Calculated properties

r2SCAN meta-GGA predicts that SmCoGe2 in Cmcm has a shear modulus of elasticity of 52 GPa and an E-modulus of 136 GPa.